DFT results

DFT (LDA) gives a trigonal Al2 As1 In1 P2(11-20) slab (space group #156) (8.0 Å thin film) (remark: doubtful: it includes the strain energy of another functional's geometry) a surface energy of 0.9 J/m².

Experimentally, CuAlTe2 (I-42d) has a band gap of 2.06 eV. DFT (LDA) predicts that CuAlTe2 (space group I-42d) has a theoretical widest gap near the Fermi level of 0.866 eV and a theoretical gap between filled and empty levels of 0.866 eV.

DFT-PBEsol gives SnPbGe2Se4 (space group P4/mmm) (remark: doubtful: the cell and its end members may not have kept one structure) an energy of mixing from SnPb3Se4 and SnGe3Se4 in the Pm-3m structure of 39.78 meV/atom.

mBJ gives Ge2Si (space group P3m1) a theoretical widest gap near the Fermi level of 1.113 eV and a theoretical gap between filled and empty levels of 1.113 eV.

DFT (LDA) predicts that an orthorhombic Hg2 K1(110) slab (space group #74) (4.3 Å thin film) (remark: doubtful) has a density of states within about 0.2 eV of the Fermi level of 0.589 states/eV per atom.

PET-OMat-S (machine-learned potential) gives a rhombohedral Co1 Rh1(11-20) slab (space group #166) (6.6 Å thin film) a surface energy of 2.3 J/m².

EAM (force field) gives monoclinic Cu5 Pt1 (space group #12) a volume of 12 Å³ per atom.

DFT-PBE gives MgPtO2 (space group R-3m) a lowest optical phonon at the zone centre (negative if imaginary) of 205.3 cm⁻¹.

DFT-PBEsol gives tetragonal Mg1 O6 Pb1 Ti2 (space group #107) (remark: doubtful) an electron effective mass of 0.92 electron masses.

DFT-PBE gives a 2D sheet of Bi2 Se1 Te2 an electron affinity of 4.5 eV.

DFT-PBEsol gives the neutral sulfur vacancy (site 2 of 3) in trigonal Mo2 S3 Se1 (space group #156) (24-atom simulation cell) a theoretical gap between filled and empty levels of 0.080 eV.

DFT-PBE predicts that a hcp silver(0001) slab (space group #194) (14.5 Å thin film) has a mean distance to the nearest neighbour of 2.924 Å, a distance between the film's outermost nuclei of 11.91 Å and a shortest distance between two atoms of 2.923 Å.

PBE+D3(BJ) gives Ga8SbAs7 (space group P-4m2) (far pair) (remark: doubtful: it includes the strain energy of another functional's geometry) an interaction energy of the pair (negative for attraction) of 0.027 eV.

PET-MAD-S 1.6 (machine-learned potential) predicts that the neutral zinc vacancy (site 5 of 5) in 15R-zinc sulfide (40-atom host supercell, S-rich regime) has a formation energy of 2.6 eV.

PET-OMAD-S (machine-learned potential) gives an orthorhombic B2 In1 P3(100) slab (space group #44) (6.8 Å thin film) a surface energy of 1.0 J/m².

DFT-PBE gives germanium substituting for arsenic (site 3 of 3) in triclinic Al6 As3 P1 Sb2 (space group #1) (on 1 of 6 sublattice sites) a theoretical widest gap near the Fermi level of 0.674 eV and a theoretical gap between filled and empty levels of 0.000 eV.